DFT results

rhombohedral Sn$_3$N$_4$ (space group R-3m, No. 166) by PET-OMAD-S (machine-learned potential) => lowest optical phonon at the zone centre (negative if imaginary) -73.35 cm⁻¹